DFT results

* Sn₆GeSi₃ (R3m), ε_biax = +3% in the (0001) plane: DFT (r2SCAN) (remark: doubtful: the k-mesh, or the interpolation on it, may be too coarse) density of states within about 0.2 eV of the Fermi level 0.076 states/eV per atom
* copper silicide Cu₄Si (I4/m), uniaxial [110] strain of +0.5%: rVV10 density of states within about 0.2 eV of the Fermi level 0.255 states/eV per atom
* Fe2Rh3Pt2Ni (Pmm2), on the lattice of Fe2Co3Pt2Ni: DFT (r2SCAN) (remark: doubtful) density of states within about 0.2 eV of the Fermi level 0.912 states/eV per atom
* HfZrNi₂Au intermetallic (Cmmm), ε_biax = +2% in the (001) plane: DFT (LDA) (remark: doubtful) density of states within about 0.2 eV of the Fermi level 0.618 states/eV per atom
* 4H-Ag (P6₃/mmc), ε = +2% along [11-20], all other strain components zero: DFT (PBEsol) density of states within about 0.2 eV of the Fermi level 0.274 states/eV per atom, mean Fermi velocity 13.60 10⁵ m/s, energy relative to the unstrained cell 2.831 meV/atom, uniaxial stress, positive in tension 2.814 GPa
* Ge₃Sn₅ (Fmm2): DFT (r2SCAN) density of states within about 0.2 eV of the Fermi level 0.050 states/eV per atom
* Mn5Pd (P-62m): AM05+SOC density of states within about 0.2 eV of the Fermi level 1.379 states/eV per atom
* strontium nickel palladium silicide SrNiPdSi (P-3m1): DFT (LDA) density of states within about 0.2 eV of the Fermi level 0.559 states/eV per atom
* ZnZrPd₂ intermetallic (P6₃/mmc), using the MgZrPd₂ cell parameters: DFT (LDA) density of states within about 0.2 eV of the Fermi level 0.576 states/eV per atom
* AgCu₂PO₄ (I-42m): DFT (PBEsol) density of states within about 0.2 eV of the Fermi level 0.799 states/eV per atom
* strontium gallium silicide Sr₄GaSi₃ (Pmm2), uniaxial [001] strain of +1%: WC density of states within about 0.2 eV of the Fermi level 0.360 states/eV per atom
* Ge₃Si₆C (R3m): GFN1-xTB (tight binding) density of states within about 0.2 eV of the Fermi level 0.089 states/eV per atom
* TaW₄Cr₄ intermetallic (I4/mmm), ε_biax = -1% in the (001) plane: hybrid DFT (HSE06) density of states within about 0.2 eV of the Fermi level 0.370 states/eV per atom
* ScPt2Ga7 (I4/mmm): vdW-DF3-opt1 density of states within about 0.2 eV of the Fermi level 0.283 states/eV per atom
* cobalt nitride Co₆N (P-31m): DFT (PBEsol) (remark: doubtful) density of states within about 0.2 eV of the Fermi level 1.216 states/eV per atom
* Mg₄Rh₂PtAu intermetallic (R-3m): DFT (LDA) density of states within about 0.2 eV of the Fermi level 0.190 states/eV per atom